harmonic transition-state theory on RPBE//rev-vdW-DF2 run on elementary step HfCl* → Hf* + Cl* on Hf/N-terminated HfN(100) finished: log10(k_1/s⁻¹), forward step, T = 200 °C = 4.1, log10(k_1/s⁻¹), forward step, T = 300 °C = 5.6, log10(k_1/s⁻¹), forward step, T = 400 °C = 6.6, log10(k_rev/s⁻¹) at 300 °C, per site at unit coverages = 9.3
harmonic transition-state theory on optB88-vdW//rev-vdW-DF2 run on Al(CH₃)₂Cl* → Al(CH₃)₂* + Cl* on Al/Ru-terminated RuAl(110) (remark: the same calculation in rev-vdW-DF2 missed its lab check on barriers; it probably has a faster way to split; no saddle, as the path falls straight to the products) finished: log10(k_1/s⁻¹), forward step, T = 200 °C = 12.5, log10(k_1/s⁻¹), forward step, T = 300 °C = 12.4, log10(k_1/s⁻¹), forward step, T = 400 °C = 12.4, log10(k_rev/s⁻¹) at 300 °C, per site at unit coverages = 11.9, log10 of the reactive sticking probability at 300 °C = 0.0
harmonic transition-state theory on optB88-vdW//rev-vdW-DF2 run on reaction Mo((CH3)3CN)2(N(CH3)2)2* → Mo((CH3)3CN)(N(CH3)2)2* + (CH3)3CN* on Si-terminated tetragonal MoSi2(112) precovered with 2.4 N(CH3)2 per nm², surface cell area 1.65 nm² (remark: the same calculation in rev-vdW-DF2 missed its lab check on clean surfaces' barriers; the surface itself rearranges; the layer rearranges into a higher form than its reference, and a lower one may exist; may be too fast, as any rise to the separated fragments isn't counted) finished: log10(k_1/s⁻¹), forward step, T = 200 °C = -8.7, log10(k_1/s⁻¹), forward step, T = 300 °C = -5.1, log10(k_1/s⁻¹), forward step, T = 400 °C = -2.5, decadic logarithm of the reactive sticking coefficient at 300 °C in the absence of blocking by the layer = -8.3
harmonic transition-state theory on r2SCAN+rVV10//rev-vdW-DF2 run on SiH₃N(CH₃)₂* → SiH₂N(CH₃)₂* + H* on Si/Ti-terminated Ti₅Si₃(0001) (remark: the same calculation in rev-vdW-DF2 missed its lab check on barriers; run without spin, with rev-vdW-DF2's change with spin added; the program warned about an electronic state; it probably has a faster way to split) finished: log10(k_1/s⁻¹), forward step, T = 200 °C = 9.8, log10(k_1/s⁻¹), forward step, T = 300 °C = 10.4, log10(k_1/s⁻¹), forward step, T = 400 °C = 10.9, log10(k_rev/s⁻¹) at 300 °C, per site at unit coverages = -1.0, log10 of the reactive sticking probability at 300 °C = 0.0
harmonic transition-state theory on rev-vdW-DF2 run on reaction Al(CH3CH(CH2)CH3)3* → Al(CH3CH(CH2)CH3)2* + CH3CH(CH2)CH3* on Al-terminated θ-CuAl2(001) precovered with 7.1 Cl per nm², surface cell area 1.83 nm² (remark: this method missed its lab check on clean surfaces' barriers; the surface itself rearranges; it may split as it lands; the layer rearranges into a higher form than its reference, and a lower one may exist; may be too fast, as any rise to the separated fragments isn't counted) finished: log10(k_1/s⁻¹), forward step, T = 200 °C = 0.3, log10(k_1/s⁻¹), forward step, T = 300 °C = 2.2, log10(k_1/s⁻¹), forward step, T = 400 °C = 3.5
harmonic transition-state theory on r2SCAN+rVV10//rev-vdW-DF2 run on reaction Pt(CH3)3(Cp)* → Pt(CH3)3* + (Cp)* on Si-terminated PtSi(011) (axes b < a < c) precovered with 2.5 H per nm², surface cell area 1.58 nm² (remark: the same calculation in rev-vdW-DF2 missed its lab check on clean surfaces' barriers; the path may rise further; only an estimate, as no saddle converged; may be too fast, as any rise to the separated fragments isn't counted) finished: log10(k_1/s⁻¹), forward step, T = 200 °C = 9.8, log10(k_1/s⁻¹), forward step, T = 300 °C = 10.3, log10(k_1/s⁻¹), forward step, T = 400 °C = 10.6
harmonic transition-state theory on rev-vdW-DF2 run on SiH₂Cl₂* → SiHCl₂* + H* over Si-terminated NbSi₂(101̄2) in the presence of 3.9 N(CH₃)₂ per nm², surface cell area 1.53 nm² (remark: this method missed its lab check on clean surfaces' barriers; an adsorbed state may be short-lived; it may split as it lands; the surface itself rearranges; the layer rearranges into a higher form than its reference, and a lower one may exist; getting through the layer probably has a higher barrier) finished: log10(k_1/s⁻¹), forward step, T = 200 °C = 10.7, log10(k_1/s⁻¹), forward step, T = 300 °C = 10.8, log10(k_1/s⁻¹), forward step, T = 400 °C = 10.9
harmonic transition-state theory on rev-vdW-DF2 run on reaction Si2H6* → 2 SiH3* on Ni/Si-terminated NiSi(111) precovered with 1.9 dmap per nm², 1.54 nm² cell, dmap: 1-dimethylamino-2-propoxide (remark: this method missed its lab check on clean surfaces' barriers; an adsorbed state may be short-lived; the layer has a lower arrangement that the search missed) finished: log10(k_1/s⁻¹), forward step, T = 200 °C = 7.3, log10(k_1/s⁻¹), forward step, T = 300 °C = 8.2, log10(k_1/s⁻¹), forward step, T = 400 °C = 8.8
harmonic transition-state theory on r2SCAN+rVV10//rev-vdW-DF2 run on the reaction Rh(acac)(cod)* → Rh(cod)* + acac* on Rh(111) precovered with 4.5 C2H5 per nm², 1.57 nm² cell, acac: acetylacetonate, cod: 1,5-cyclooctadiene (remark: the same calculation in rev-vdW-DF2 missed its lab check on clean surfaces' barriers; the barrier may be too high, as the path starts above the reactants' lowest state; the slab's lower magnetic state isn't used; may be too fast, as any rise to the separated fragments isn't counted) finished: log10(k_1/s⁻¹), forward step, T = 200 °C = 0.2, log10(k_1/s⁻¹), forward step, T = 300 °C = 2.0, log10(k_1/s⁻¹), forward step, T = 400 °C = 3.2, decadic logarithm of the reactive sticking coefficient at 300 °C in the absence of blocking by the layer = -7.7
harmonic transition-state theory on rev-vdW-DF2 run on reaction SiH3N(CH3)2* → SiH2N(CH3)2* + H* on Si-terminated MnP-type RhSi(011) (axes b < a < c) precovered with 3.8 PF3 per nm², surface cell area 1.58 nm² (remark: this method missed its lab check on clean surfaces' barriers; the layer rearranges into a higher form than its reference, and a lower one may exist; an adsorbed state may be short-lived; it may split as it lands; may be too fast, as any rise to the separated fragments isn't counted) finished: log10(k_1/s⁻¹), forward step, T = 200 °C = 13.0, log10(k_1/s⁻¹), forward step, T = 300 °C = 13.0, log10(k_1/s⁻¹), forward step, T = 400 °C = 13.0
harmonic transition-state theory on RPBE//rev-vdW-DF2 run on dissociation of Si(CH₃)₂(OC(CF₃)(CHC(CF₃)(O)))* into Si(CH₃)(OC(CF₃)(CHC(CF₃)(O)))* and CH₃* on Cu(111) finished: log10(k_1/s⁻¹), forward step, T = 200 °C = 0.6, log10(k_1/s⁻¹), forward step, T = 300 °C = 2.8, log10(k_1/s⁻¹), forward step, T = 400 °C = 4.3, log10(k_rev/s⁻¹) at 300 °C, per site at unit coverages = 9.2
harmonic transition-state theory on r2SCAN+rVV10//rev-vdW-DF2 run on reaction Ru(EtCp)2* + O* → Ru(EtCp)* + cyclo[C(CH2CH3)CHCH(O)CHCH]* on Ru(10-11) (remark: the same calculation in rev-vdW-DF2 missed its lab check on barriers; only an estimate, as no saddle converged) finished: log10 of the forward reaction rate per site in s⁻¹ at unit coverages and 200 °C = -5.7, log10 of the forward reaction rate per site in s⁻¹ at unit coverages and 300 °C = -2.3, log10 of the forward reaction rate per site in s⁻¹ at unit coverages and 400 °C = 0.1, log10(k_rev/s⁻¹) at 300 °C, per site at unit coverages = -18.0
harmonic transition-state theory on optB88-vdW//rev-vdW-DF2 run on the reaction Si2H6* → 2 SiH3* on Co/Si-terminated CoSi(100) precovered with 3.2 Me-amd per nm², 1.56 nm² cell, Me-amd: N,N'-dimethylacetamidinate (remark: the same calculation in rev-vdW-DF2 missed its lab check on clean surfaces' barriers; it may split as it lands; the layer has a lower arrangement that the search missed; the saddle has no imaginary mode on a rigid slab) finished: log10(k_1/s⁻¹), forward step, T = 200 °C = 9.5, log10(k_1/s⁻¹), forward step, T = 300 °C = 10.1, log10(k_1/s⁻¹), forward step, T = 400 °C = 10.5
harmonic transition-state theory on rev-vdW-DF2 run on SiCl₂F(ads) → SiClF(ads) + Cl(ads) on clean Si-terminated ZrSi₂(021), axes c < a < b (remark: this method missed its lab check on barriers; the saddle has no imaginary mode on a rigid slab; the barrier may be too low, as DFT didn't follow the whole path) finished: log10(k_1/s⁻¹), forward step, T = 200 °C = 8.4, log10(k_1/s⁻¹), forward step, T = 300 °C = 9.1, log10(k_1/s⁻¹), forward step, T = 400 °C = 9.5, log10(k_rev/s⁻¹) at 300 °C, per site at unit coverages = 3.4
harmonic transition-state theory on RPBE//rev-vdW-DF2 run on elimination of one CH₃CH(CH₂)CH₃ ligand from surface-bound Al(CH₃CH(CH₂)CH₃)2(ethylcyclopentadienyl), leaving Al(CH₃CH(CH₂)CH₃)(ethylcyclopentadienyl)* and CH₃CH(CH₂)CH₃* on the Al/Ir-terminated (110) face of IrAl (remark: an adsorbate's ring lies on the surface, and has nearly left its metal; only an estimate, as no saddle converged) finished: log10(k_1/s⁻¹), forward step, T = 200 °C = 8.7, log10(k_1/s⁻¹), forward step, T = 300 °C = 9.5, log10(k_1/s⁻¹), forward step, T = 400 °C = 10.1, log10(k_rev/s⁻¹) at 300 °C, per site at unit coverages = 2.4
harmonic transition-state theory on r2SCAN+rVV10//rev-vdW-DF2 run on Si₂Cl₆* → SiCl₂SiCl₃* + Cl* on Br-precovered, Si-terminated Mo₃Si(110) (5.9 Br/nm²), surface cell area 1.35 nm² (remark: the same calculation in rev-vdW-DF2 missed its lab check on clean surfaces' barriers; DFT didn't follow the whole path; may be too fast, as any rise to the separated fragments isn't counted) finished: log10(k_1/s⁻¹), forward step, T = 200 °C = -2.3, log10(k_1/s⁻¹), forward step, T = 300 °C = 0.2, log10(k_1/s⁻¹), forward step, T = 400 °C = 2.0, decadic logarithm of the reactive sticking coefficient at 300 °C in the absence of blocking by the layer = -13.2